DFT results

We ran PET-OMat-S (machine-learned potential) on a substitutional cobalt impurity at the platinum site (site 1 of 3) in BaPt2P3 (space group P21/c, no. 14) (1 out of 8) and found that its substitution energy is 1.1 eV.
When a substitutional lead dopant in fcc Ni (1 out of 27) is calculated with r2SCAN meta-GGA (remark: doubtful: it includes the strain energy of another functional's geometry), the substitution energy is 1.8 eV.
We ran HSE06 hybrid DFT on a substitutional bismuth impurity at the tellurium site (site 2 of 3) in Zn3SeTe2 (space group Pmm2, no. 25) (1 out of 8) (remark: doubtful: it includes the strain energy of another functional's geometry) and found that its substitution energy is 2.2 eV.
We ran r²SCAN+D3(BJ) on a substitutional oxygen impurity at the sulfur site (site 1 of 4) in Hf4S4Se3Te (space group P3m1, no. 156) (1 out of 12) (remark: doubtful) and found that its substitution energy is -2.1 eV.
When a substitutional lead impurity at the silver site (site 1 of 5) in Au3Ag12Cu (space group P4/mmm, no. 123) (1 out of 24) is calculated with r2SCAN meta-GGA, the substitution energy is 0.5 eV.
We ran DFT (PBEsol) on a substitutional selenium impurity at the oxygen site (site 4 of 8) in HfNb2TiO8 (space group Pm, no. 6) (1 out of 16) (remark: doubtful) and found that its substitution energy is 3.6 eV.
When a substitutional silicon impurity at the arsenic site (next to 2 Hf, 4 Pd and 1 Ti) in Hf2TiPd4As4 (space group Pm, no. 6) (1 out of 16) is calculated with r²SCAN+SOC (remark: doubtful: it includes the strain energy of another functional's geometry), the substitution energy is 0.5 eV.
When a substitutional zinc impurity at the iron site in Fe2PtPdSi2 (space group P4mm, no. 99) (1 out of 8) is calculated with HSE06 hybrid DFT (remark: doubtful), the substitution energy is 0.5 eV.
We ran DFT-LDA on a substitutional bromine impurity at the selenium site in Ti3NSe (space group Cmcm, no. 63) (1 out of 6) (remark: doubtful: it includes the strain energy of another functional's geometry) and found that its substitution energy is 1.7 eV.
When a substitutional scandium impurity at the tantalum site (site 2 of 3) in ZrTaC2 (space group P3m1, no. 156) (1 out of 9) is calculated with r²SCAN+SOC (remark: doubtful: it includes the strain energy of another functional's geometry), the substitution energy is -0.6 eV.
When a substitutional indium impurity at the cobalt site in Co2AlSi2 (space group P-3m1, no. 164) (1 out of 12) is calculated with r2SCAN meta-GGA, the substitution energy is 3.9 eV.
We ran r2SCAN meta-GGA on a substitutional lead impurity at the cobalt site in Heusler NbCo2Al (1 out of 16) and found that its substitution energy is 4.3 eV.
When a substitutional bromine impurity at the sulfur site in ε-In2S3 (1 out of 18) is calculated with r²SCAN+D3(BJ), the substitution energy is 0.5 eV.
We ran PET-OMat-S (machine-learned potential) on a substitutional tellurium impurity at the selenium site (site 1 of 2) in a sheet of Pt3S2Se4 (1 out of 12) and found that its substitution energy is 0.1 eV.
When Sb substituting for S (next to 6 Mg) in MgPbSSe (space group P-6m2) (1 in 8) is calculated with r²SCAN+rVV10, the substitution energy is 3.3 eV.
We ran PET-MAD-S 1.6 (machine-learned potential) on Zr substituting for Ti in TiRuAl2 (space group F-43m) (1 in 16) and found that its substitution energy is 0.3 eV.
We ran PET-OMat-S (machine-learned potential) on Pb substituting for Sn in SnSe5 (space group C2/m) (1 in 6) (remark: doubtful: it includes the strain energy of another functional's geometry) and found that its substitution energy is 1.0 eV.
We ran HSE06 hybrid DFT on Cd substituting for Zn in ScCo2ZnGe2 (space group P-3m1) (1 in 6) and found that its substitution energy is 1.4 eV.
We ran r²SCAN+SOC on a substitutional platinum impurity at the palladium site (site 3 of 4) in TiPd9Al2 (space group P4/mmm, no. 123) (1 out of 36) (remark: doubtful: it includes the strain energy of another functional's geometry) and found that its substitution energy is -0.1 eV.
We ran HSE06 hybrid DFT on a substitutional tellurium impurity at the sulfur site (site 2 of 4) in HgZn2S3 (space group R3, no. 146) (1 out of 24) and found that its substitution energy is 0.7 eV.
When C substituting for N in Al3NP2 (space group Imm2) (1 in 9) is calculated with r2SCAN meta-GGA (remark: doubtful), the substitution energy is 2.9 eV.
We ran DFT-LDA on a substitutional rhodium impurity at the iridium site in Mo3Ir (space group Pm-3n, no. 223) (1 out of 8) (remark: doubtful: it includes the strain energy of another functional's geometry) and found that its substitution energy is 0.3 eV.
When a substitutional barium impurity at the strontium site in cubic double perovskite Sr2AlTaO6 (1 out of 8) is calculated with HSE06 hybrid DFT (remark: doubtful: it includes the strain energy of another functional's geometry), the substitution energy is 0.4 eV.
When a substitutional vanadium impurity at the molybdenum site in A15 Mo3Ge (space group Pm-3n, no. 223) (1 out of 24) is calculated with r²SCAN+SOC (remark: doubtful: it includes the strain energy of another functional's geometry), the substitution energy is -0.7 eV.